Simulation summary

compound; system; theory; remark; result
O vacancy holding one H in amorphous In-Ge oxide (In:Ge = 5:1); Fermi level at Ec, μ referenced to ½E[O2] and ½E[H2]; hybrid DFT (HSE06); "a learned potential made the glass; not checked against measurements; some of its traps are shallow in r2SCAN, and may ionise in a larger cell"; standard deviation of the defect formation energy across sites (q = -1) 0.73 eV
single Cl-for-O substitution in an amorphous oxide with cation composition In:Ga:Zn = 1:4:1; Fermi level at Ec, μ referenced to ½E[Cl2] and ½E[O2]; HSE06 (relaxed in HSE06); "a learned potential made the glass; not checked against measurements; some of its traps are shallow in r2SCAN, and may ionise in a larger cell"; standard deviation of the defect formation energy across sites (q = -1) 0.18 eV
H_i defect in amorphous In-Zn oxide, cation ratio In:Zn = 1:5; Fermi energy at EC, chemical potential set by ½H2; DD-PBE0; "a learned potential made the glass; not checked against measurements; some of its traps are shallow in r2SCAN, and may ionise in a larger cell"; standard deviation of the defect formation energy across sites (q = -1) 0.34 eV
an O vacancy in amorphous In-Mg oxide (In:Mg = 5:1); Fermi level at the conduction band minimum, against ½O2; DD-PBE0; "a learned potential made the glass; not checked against measurements; some of its traps are shallow in r2SCAN, and may ionise in a larger cell"; standard deviation of the defect formation energy across sites (q = 0) 0.41 eV
H_i defect in amorphous Ga-Sn oxide, cation ratio Ga:Sn = 1:1; Fermi energy at EC, chemical potential set by ½H2; HSE06 (relaxed in HSE06); "a learned potential made the glass; not checked against measurements; some of its traps are shallow in r2SCAN, and may ionise in a larger cell"; standard deviation of the defect formation energy across sites (q = -1) 0.40 eV
Cl_i defect in amorphous In-Zn oxide, cation ratio In:Zn = 2:1; Fermi energy at EC, chemical potential set by ½Cl2; DD-PBE0; "a learned potential made the glass; not checked against measurements"; standard deviation of the defect formation energy across sites (q = -1) 0.26 eV
an O vacancy in amorphous In-Ga-Sn-Zn oxide (In:Ga:Sn:Zn = 2:1:1:2); Fermi level at the conduction band minimum, against ½O2; HSE06 (relaxed in HSE06); "a learned potential made the glass; not checked against measurements; some of its traps are shallow in r2SCAN, and may ionise in a larger cell"; standard deviation of the defect formation energy across sites (q = 0) 0.44 eV